Calculated properties

Formula & System & Functional & Remark & Result \\
\hline
monoclinic HfO$_{2}$ & complex formed by a substitutional sulfur impurity at the oxygen site and a substitutional magnesium impurity at the hafnium site (SO–MgHf), charge -1, spin 1/2, on the O site with 3 Hf at a mean 2.08 Å, about C1 symmetry, nucleus: O with 2 Hf at 2.05 Å, 1 Mg at 2.21 Å and 1 S at 2.31 Å, 2.31 Å from the atom with the most spin & DD-PBE0 on HSE06 geometries & this charge is never the stable one & isotropic ¹⁷O HFCC -73.4 MHz; A$_{dip}$(¹⁷O) (A∥ = A$_{iso}$ + 2A_dip) -55.1 MHz; ¹⁷O nuclear quadrupole coupling e²Qq/h -4.83 MHz; net spin within the atom's Voronoi cell 0.334 electrons \\
sapphire (Al$_{2}$O$_{3}$) & complex formed by a substitutional fluorine impurity at the oxygen site and a substitutional carbon impurity at the aluminum site (FO–CAl), charge +1, spin 1/2, about C1 symmetry, nucleus: O with 1 C at 1.40 Å and 3 Al at 1.98 to 2.19 Å, 1.4 Å from the atom with the most spin & hybrid DFT (HSE06) & - & isotropic ¹⁷O HFCC -16.5 MHz; A$_{dip}$(¹⁷O) (A∥ = A$_{iso}$ + 2A_dip) -13.2 MHz; ¹⁷O nuclear quadrupole coupling e²Qq/h -8.98 MHz; electric field gradient asymmetry parameter 0.29; net spin within the atom's Voronoi cell 0.065 electrons; PAW-sphere s spin population of the atom 0.002 electrons \\